Within PET-MAD-S 1.6 (machine-learned potential), V4Rh4ZnIn3 in I4mm (remark: doubtful: the cell and its end members may not have kept one structure) is found to have an energy of mixing ΔE_mix (reference states: VRhZn and VRhIn, both in space group P4/nmm) of 2.831 meV per atom. InZn₃Rh₄V₄ in I4mm was studied in r²SCAN (remark: doubtful: the cell and its end members may not have kept one structure), where its energy of mixing ΔE_mix (reference states: VRhZn and VRhIn, both in space group P4/nmm) equals 34.85 meV per atom.